Simulation summary

PbRbI2Br (P4/mmm) by rVV10 => effective mass of electrons 0.18 m₀
Sr2SeSO6 (Pm) by SCAN => effective mass of electrons 0.94 m₀
LiCuIn2Te4 (I-4) by optB88-vdW => effective mass of electrons 0.09 m₀
Zr2PbBaO6 (Pmm2), -1.5% strain applied along the [001] axis by vdW-DF (remark: doubtful) => effective mass of electrons 0.69 m₀
Mo2STe3 (P3m1), (0001) biaxial strain, ε = -1% by rev-vdW-DF2 (remark: doubtful) => effective mass of electrons 0.52 m₀
Ga3LuO6 (Cm) by RPBE => effective mass of electrons 0.27 m₀
AlLuO3 (P63/mmc) by DFT (PBEsol) => effective mass of electrons 0.36 m₀
Pb2TiSnO6 (Pmm2) by optB88-vdW => effective mass of electrons 0.55 m₀
Bi2S3, nanosheet, lattice fixed to that of Bi2Se3 by r²SCAN+D3(BJ) => effective mass of electrons 0.19 m₀
CdPO3 (R3), +2.4% strain applied along the [0001] axis by DFT (PBEsol) (remark: doubtful) => effective mass of electrons 1.64 m₀
MgBaS2O7 (Ama2) by DFT (PBE) (remark: doubtful) => effective mass of electrons 0.73 m₀
Al2PAs (R3m) by DFT (PBE) => effective mass of electrons 0.33 m₀
Zn3PbMgS5 (R3m) by PW91 => effective mass of electrons 1.02 m₀
TiSnBa2O6 (Fm-3m) by DFT (PBEsol) => effective mass of electrons 0.47 m₀
Y2LuO4Cl (P4/mmm) by DFT (PBEsol) => effective mass of electrons 0.51 m₀
ZrHfO3S (Pmm2) by vdW-DF-C09 (remark: doubtful) => effective mass of electrons 0.58 m₀